With DFT-r2SCAN, we obtain for LiNa2As9 (space group C2/m) a lowest optical phonon at the zone centre (negative if imaginary) of -76.15 cm⁻¹.
With GAM, we obtain for AgAlO2 (space group P63/mmc) a lowest optical phonon at the zone centre (negative if imaginary) of 47.75 cm⁻¹, a mean electronic relative permittivity of 5.292, a long-wavelength refractive index (mean over directions) of 2.300 and a birefringence (extraordinary less ordinary index) of 0.131.
Calculations on SbNO (space group Cc) (+1% biaxial strain in the (001) plane, other dimensions held) with DFT-HSE06 yield a lowest optical phonon at the zone centre (negative if imaginary) of 121.0 cm⁻¹.
Calculations on K6O2S (space group P-31m) (at 6 GPa) with DFT-HSE06 yield a lowest optical phonon at the zone centre (negative if imaginary) of -105.9 cm⁻¹.
Calculations on Cd2MgS3 (space group P-3m1) (+1.5% biaxial strain in the (0001) plane) with DFT-PBEsol yield a lowest optical phonon at the zone centre (negative if imaginary) of 77.19 cm⁻¹, a mean electronic relative permittivity of 7.913 and a long-wavelength refractive index (mean over directions) of 2.813.
With DFT-r2SCAN, we obtain for Zn6S5Te (space group Cm) (+1% uniaxial strain along [010]) a lowest optical phonon at the zone centre (negative if imaginary) of 49.52 cm⁻¹.
Calculations on Hf2Ti2SSe7 (space group P3m1) (+1% biaxial strain in the (0001) plane) with rVV10 yield a lowest optical phonon at the zone centre (negative if imaginary) of 16.60 cm⁻¹.
Calculations on CdBeGeS3O (space group P1) (-1% biaxial strain in the (010) plane) with DFT-r2SCAN yield a lowest optical phonon at the zone centre (negative if imaginary) of 81.42 cm⁻¹, a mean electronic relative permittivity of 5.222 and a long-wavelength refractive index (mean over directions) of 2.285.
Calculations on PdPtCo2 (space group P4/mmm) with SevenNet-0 (machine-learned potential) yield a lowest optical phonon at the zone centre (negative if imaginary) of 78.45 cm⁻¹.
With DFT-PBEsol, we obtain for InRh2Ti (space group Fm-3m) (on the lattice of MgRh2In) a lowest optical phonon at the zone centre (negative if imaginary) of 138.7 cm⁻¹.
With DFT-HSE06, we obtain for GaZnNiSr (space group R3m) (on the lattice of SrAgZnGa) a lowest optical phonon at the zone centre (negative if imaginary) of 55.43 cm⁻¹.
Calculations on Zn5SeTe4 (space group Imm2) with Stillinger-Weber (force field) yield a lowest optical phonon at the zone centre (negative if imaginary) of 51.80 cm⁻¹.
With DFT-r2SCAN, we obtain for BaZn2GeAl (space group I4mm) a lowest optical phonon at the zone centre (negative if imaginary) of 70.49 cm⁻¹.
Calculations on InGaAl4N3P3 (space group Cm) (-3% uniaxial strain along [100]) with DFT-r2SCAN yield a lowest optical phonon at the zone centre (negative if imaginary) of 97.25 cm⁻¹.
With DFT-HSE06, we obtain for InAg3Zr4 (space group P4/mmm) a lowest optical phonon at the zone centre (negative if imaginary) of 64.13 cm⁻¹.
Calculations on Ga4SSe3Te2 (space group R3m) with r2SCAN+D3(BJ) yield a lowest optical phonon at the zone centre (negative if imaginary) of -76.44 cm⁻¹.
With r2SCAN+D3(BJ)-ATM, we obtain for Li2RbCsTe2 (space group P4mm) (on the lattice of CsRbLi2Se2) a lowest optical phonon at the zone centre (negative if imaginary) of 59.18 cm⁻¹, a mean electronic relative permittivity of 4.688, a long-wavelength refractive index (mean over directions) of 2.165 and a birefringence (extraordinary less ordinary index) of -0.076.
With DFT-HSE06, we obtain for SnCuNa2Cl6 (space group R3) a lowest optical phonon at the zone centre (negative if imaginary) of 68.90 cm⁻¹.
With DFT (LDA), we obtain for MoNaLiSe4 (space group I-4) (remark: doubtful: it relaxed to a cell whose proportions differ from the given one's by over 8%) a lowest optical phonon at the zone centre (negative if imaginary) of -29.73 cm⁻¹, a mean electronic relative permittivity of 5.750 and a long-wavelength refractive index (mean over directions) of 2.398.
Calculations on In3AlP2Sb2 (space group Cm) with DFT-PBEsol yield a lowest optical phonon at the zone centre (negative if imaginary) of 32.44 cm⁻¹.
With BEEF-vdW, we obtain for SnPb2SSe2 (space group P-3m1) (-1% biaxial strain in the (10-10) plane) a lowest optical phonon at the zone centre (negative if imaginary) of -34.76 cm⁻¹.
Calculations on TlZnRhI6 (space group P312) with DFT-PBEsol yield a lowest optical phonon at the zone centre (negative if imaginary) of 20.98 cm⁻¹.
With DFT-r2SCAN, we obtain for GaScN2 (space group C2/m) a lowest optical phonon at the zone centre (negative if imaginary) of 86.58 cm⁻¹.
Calculations on Ge2Sn3 (space group R3m) (+3% biaxial strain in the (0001) plane) with PET-OMAD-S (machine-learned potential) yield a lowest optical phonon at the zone centre (negative if imaginary) of 26.78 cm⁻¹.
Calculations on AgAu5 (space group P-62m) (+2.25% shear strain between [0001] and [11-20]) with PET-OMAD-S (machine-learned potential) yield a lowest optical phonon at the zone centre (negative if imaginary) of 43.98 cm⁻¹.
Calculations on GaCl (space group Cmcm) (-0.8% uniaxial strain along [001]) with optB88-vdW yield a lowest optical phonon at the zone centre (negative if imaginary) of 40.27 cm⁻¹.
Calculations on AgYSe2 (space group C2/m) (-1% biaxial strain in the (010) plane) with DFT-PBEsol yield a lowest optical phonon at the zone centre (negative if imaginary) of 55.41 cm⁻¹, a mean electronic relative permittivity of 8.833 and a long-wavelength refractive index (mean over directions) of 2.972.
Calculations on GaTiSi (space group Cmcm) with DFT-PBEsol yield a lowest optical phonon at the zone centre (negative if imaginary) of 108.7 cm⁻¹.
With DFT-HSE06, we obtain for Zr2Fe2Al (space group Immm) a lowest optical phonon at the zone centre (negative if imaginary) of 138.2 cm⁻¹.
With PET-MAD-S 1.6 (machine-learned potential), we obtain for AuLiTe (space group F-43m) a lowest optical phonon at the zone centre (negative if imaginary) of 90.51 cm⁻¹.
Calculations on SnZnCu2S4 (space group I-4) with DFT-PBEsol yield a lowest optical phonon at the zone centre (negative if imaginary) of 76.93 cm⁻¹.
Calculations on AlWO4 (space group Cmmm) (+3.6% biaxial strain in the (010) plane, other dimensions held) with DFT-PBEsol (remark: doubtful) yield a lowest optical phonon at the zone centre (negative if imaginary) of 79.98 cm⁻¹.